Simulation summary

| Crystal | Space group | System | Method | Remark | Result | experiment |
|---|---|---|---|---|---|---|
| titanium manganese niobium oxide (Ti2MnNb6O21) | Cm, #8 | - | PBE+U | - | net spin moment 0.10 μB/atom | - |
| intermetallic Pt3Cu4Al5 | Cmm2, #35 | - | EAM (force field) | doubtful: it relaxed to a cell whose proportions differ from the given one's by over 8% | V/N 14.5 A^3/atom | - |
| M-YTaO4 | C2/c | - | PBE | - | compression modulus 146 GPa | - |
| cobalt ruthenium silicide (CoRu3Si8) | R-3m, #166 | - | PET-OMat-S (machine-learned potential) | - | ΔEf -0.32 eV/atom | - |
| lutetium tantalum oxide (LuTaO4) | P-4m2, #115 | - | PBE | without LO-TO splitting | highest phonon wavenumber at q = 0 (without LO–TO splitting) 638 cm⁻¹ | - |
| ordered Sc0.5Al0.5N | R-3m, #166 | +3% [11-20] uniaxial strain | PET-OMat-S (machine-learned potential) | without LO-TO splitting | highest phonon wavenumber at q = 0 (without LO–TO splitting) 659 cm⁻¹ | - |
| scandium tantalum oxide (Sc3TaO7) | C2221, #20 | - | revTPSS | doubtful | directionally averaged hole effective mass (harmonic mean) 1.896 m0 | - |
| erbium iron carbide (Er2Fe17C2) | C2/m, #12 | - | PBE | - | V/N 12.5 A^3/atom | - |
| wurtzite GaN | P63mc | +4.5% biaxial strain in the (0001) plane | PBE | - | strain energy per atom 52.83 meV/atom; mean in-plane stress σ∥ (positive = tensile) 14.79 GPa | - |
| h-BN | - | - | LDA | - | ΔEf -1.53 eV/atom | formation enthalpy -252.5 kJ/mol, or -1.308 eV/atom (hexagonal, 298 K) |
| C2GeSi2Sn | P3m1, #156 | - | rev-vdW-DF2 | - | ΔEf 0.07 eV/atom | - |
| silver vanadium osmium oxide (Ag4VOsO6) | C2, #5 | - | r2SCAN | - | net spin moment 0.35 μB/atom | - |